DFT results

GGA-PBEsol gives the Ti-Nb-Co compound Ti3NbCo2 (No. 123) an electronic density of states near the Fermi level (within about 0.4 eV) of 1.069 states/eV per atom, a VRH shear modulus G of 50.68 GPa, a Young's modulus (Voigt–Reuss–Hill average) of 138.7 GPa, a C11 of 248.2 GPa, a C12 of 153.4 GPa and a C13 of 145.4 GPa.